First-principles data

r2SCAN run on tetragonal Mg2TiRh4Sn (P4/mmm) finished: mean Bader charge (Mg) = 1.60 e, mean Bader charge (Ti) = 1.52 e, mean Bader charge (Rh) = -1.30 e, mean Bader charge (Sn) = 0.46 e
r2SCAN run on orthorhombic HoMoC2 (Pnma) finished: states at the Fermi level = 0.34 per eV per atom
r2SCAN run on orthorhombic TiFeNiPt (Pmmm) finished: interband ε2 (0.5 eV) = 29, interband ε2 (0.75 eV) = 25, interband ε2 (1 eV) = 20, interband ε2 (1.25 eV) = 27, interband ε2 (1.5 eV) = 37, interband ε2 (2 eV) = 51
r2SCAN run on tetragonal TiMnCo2 (P4/mmm) finished: mean Bader basin volume (Ti) = 9.4 Å³, mean Bader basin volume (Mn) = 11.6 Å³, mean Bader basin volume (Co) = 14.4 Å³
r²SCAN+rVV10 run on monoclinic TcBr3Cl (Cc) finished: mean Bader basin volume (Tc) = 13.6 Å³, mean Bader basin volume (Br) = 31.8 Å³, mean Bader basin volume (Cl) = 30.5 Å³
r2SCAN run on tetragonal HfZrAl2 (P4/mmm) finished: nearest neighbours (Hf–Al) = 2.96 Å, nearest neighbours (Zr–Al) = 3.00 Å
r2SCAN run on tetragonal V8Al7 (P4_2/mnm) finished: states at the Fermi level per eV per atom of its element (V 3d) = 1.04, states at the Fermi level per eV per atom of its element (Al 3p) = 0.18
r2SCAN run on orthorhombic V2As (Cmce) finished: electrons per atom (filled shells, V 3d) = 4.0, band centre from the Fermi level (filled shells, V 3d) = -1.98 eV, electrons per atom (filled shells, As 4s) = 1.6, band centre from the Fermi level (filled shells, As 4s) = -12.41 eV, electrons per atom (filled shells, As 4p) = 3.9, band centre from the Fermi level (filled shells, As 4p) = -4.60 eV